Simulation summary

With HSE06-D3//r2SCAN+rVV10, we obtain for HF adsorbed on amorphous InGaZnO4 with 6.9 OH per nm² (coverage 0.86 per nm², reacted: split into F (on Ga) and H (on O), 1 F-H bond opened) (remark: not checked against measurements; one small patch, and a learned potential made the glass; the surface is metastable, as it has a lower form; other products may be lower) a reactive adsorption energy from the gas (negative if exothermic) of -1.52 eV.